bare Mo(110) surface, full inhibitor layer of octylphosphonic acid (bound by OctPO3H2 → PC8H18O3* + ½ H2), 1.54 nm² surface unit cell, packing density 5.9 molecules/nm² by r2SCAN+rVV10 -> largest pinhole diameter after desorption of the least strongly bound molecule 0.3 angstrom, fraction of surface area covered by the molecules' vdW spheres 1, largest opening diameter 0.0 angstrom, mean h_top of the molecules, measured from the surface 13.7 angstrom
organosilica glass (SiCOH) with Si:CH3 = 3:1 (model composition Si30C10O55H30), one H2 molecule, at the bottleneck in one periodic cell, closest contact 2.19 Å between H of the gas and H of the glass, opening centred 2.01 Å from the nearest atom of the undisturbed structure by r2SCAN+rVV10 (remark: not checked against measurements; the glass is a bond-switching model) -> permeation energy barrier ΔE_perm (top of the easiest pathway through the glass, with the free gas as zero) 0.03 eV, diffusion activation energy ED (maximum along the most favourable pathway through the glass, measured from the most stable site) 0.14 eV, ΔE_ZPE for the barrier to permeation 0.06 eV